compound & case & method & remark & log10 of the uptake rate on NH-covered TiN over that on SiO$_2$ at 150 °C & log10 of the uptake rate on NH-covered TiN over that on SiO$_2$ at 250 °C & log10 of the uptake rate on NH-covered TiN over that on SiO$_2$ at 350 °C \\
\hline
TiN(111), with a full layer of NH in the places of the next N versus amorphous SiO2 with 4.1 OH per nm² & initial uptake of tetrakis(ethylmethylamido)hafnium with no inhibitor, at 10 Pa precursor & transition-state theory on rev-vdW-DF2//r2SCAN+rVV10 (no better than guessing on published processes) & this method missed its lab check on sticking probabilities; first steps on ideal surfaces, not a film's selectivity; one patch of a glass that a learned potential made; the slab has a lower form; this approach missed its lab check on selectivity; uptake on NH-covered TiN is rough; uptake on SiO2 may be too high & -16.4 & -15.4 & -14.7 \\